Crystal; Symmetry; Method; Remark; Net moment [μB per atom]
BaTiO₂(O₂); Pna2₁; r²SCAN; -; 0.00
Ba2Ti3TaAs4O2; Pmmm; r²SCAN; the magnetic order is undecided; 0.00
BaHf₁₂P₁₅; P6̄2m; r²SCAN; -; 0.00
NaBiTeS; P2₁/m; r2SCAN+rVV10; -; 0.00
SrTaCN; P4/nmm; r2SCAN+rVV10; -; 0.00
CuTc2O8; P-1; r2SCAN+U+rVV10; -; 0.00
Y₃Ru₂In; Cmcm; rev-vdW-DF2; -; 0.00
Ti2Nb3Al2Si2; Pnma; r²SCAN; -; 0.00